DFT results

Calculations on stibnite-type Bi₂S₃ with r2SCAN+SOC yield a spin-orbit-induced spin splitting in the valence band of 0.00 meV, a VB spin-splitting coefficient α of 0.00 eV Å, a conduction-band spin splitting Δc of 0.00 meV and a conduction-band spin-splitting coefficient α of 0.00 eV Å.
Calculations on BaCa2MoN4 (space group Pbca) with r2SCAN+SOC yield a spin-orbit-induced spin splitting in the valence band of 0.00 meV, a VB spin-splitting coefficient α of 0.00 eV Å, a conduction-band spin splitting Δc of 0.00 meV and a conduction-band spin-splitting coefficient α of 0.00 eV Å.
Calculations on Ca₄I₄Si (space group C2/m, #12) with r2SCAN+SOC yield a spin-orbit-induced spin splitting in the valence band of 0.00 meV, a VB spin-splitting coefficient α of 0.00 eV Å, a conduction-band spin splitting Δc of 0.00 meV and a conduction-band spin-splitting coefficient α of 0.00 eV Å.
With r2SCAN+SOC, we obtain for C₈H₄Br₂O₂ (space group C2/c, #15) a spin-orbit-induced spin splitting in the valence band of 0.00 meV, a VB spin-splitting coefficient α of 0.00 eV Å, a conduction-band spin splitting Δc of 0.00 meV and a conduction-band spin-splitting coefficient α of 0.00 eV Å.
Calculations on marcasite-type RuTe₂ with r2SCAN+SOC yield a spin-orbit-induced spin splitting in the valence band of 0.00 meV, a VB spin-splitting coefficient α of 0.00 eV Å, a conduction-band spin splitting Δc of 0.00 meV and a conduction-band spin-splitting coefficient α of 0.00 eV Å.
Calculations on Br₂CsF₁₁ (space group I4/mcm, #140) with r2SCAN+SOC yield a spin-orbit-induced spin splitting in the valence band of 0.00 meV, a VB spin-splitting coefficient α of 0.00 eV Å, a conduction-band spin splitting Δc of 0.00 meV and a conduction-band spin-splitting coefficient α of 0.00 eV Å.
With r2SCAN+SOC, we obtain for BaO₃Sn (space group Pnma, #62) a spin-orbit-induced spin splitting in the valence band of 0.00 meV, a VB spin-splitting coefficient α of 0.00 eV Å, a conduction-band spin splitting Δc of 0.00 meV and a conduction-band spin-splitting coefficient α of 0.00 eV Å.
With r2SCAN+SOC, we obtain for C₁₂H₁₀Cl₃N₂Sb (space group P1̄, #2) a spin-orbit-induced spin splitting in the valence band of 0.00 meV, a VB spin-splitting coefficient α of 0.00 eV Å, a conduction-band spin splitting Δc of 0.00 meV and a conduction-band spin-splitting coefficient α of 0.00 eV Å.